Calculated properties

Crystal  Space group  Theory  Superconducting temperature by isotropic Eliashberg theory in r2SCAN [K]  experiment
Nd4Pd3Ga  Pmm2  isotropic Eliashberg theory in r²SCAN  0.9  -
LaIn3  Pm-3m  isotropic Eliashberg theory in r²SCAN  1.4  superconducting temperature 0.7 K (L1_2)
rock-salt HfC  -  isotropic Eliashberg theory in r²SCAN  0.0  -
ordered Mg0.5Zn0.5Ga  Pnma  isotropic Eliashberg theory in r²SCAN  0.7  -
SrRhGe2  Cmcm  isotropic Eliashberg theory in r²SCAN  3.2  -
Ni2TaAl  Fm-3m  isotropic Eliashberg theory in r²SCAN  4.1  -
TiTaN  P3m1  isotropic Eliashberg theory in r²SCAN  0.0  -
La2Y2Rh3  I213  isotropic Eliashberg theory in r²SCAN  1.3  -
NdNiPt2Si  P4mm  isotropic Eliashberg theory in r²SCAN  0.0  -
Ca7Pd2Au2  Imm2  isotropic Eliashberg theory in r²SCAN  0.0  -
Zr4C2O  C2/m  isotropic Eliashberg theory in r²SCAN  0.2  -
ordered Hf0.5Zr0.5Ru  Fm-3m  isotropic Eliashberg theory in r²SCAN  0.0  -
Sn4P3  R-3m  isotropic Eliashberg theory in r²SCAN  0.5  -
ErNiSn  Pnma  isotropic Eliashberg theory in r²SCAN  0.2  -
Hf2SnC MAX phase  P63/mmc  isotropic Eliashberg theory in r²SCAN  0.4  -
Nb3AlC2  P63/mmc  isotropic Eliashberg theory in r²SCAN  0.6  -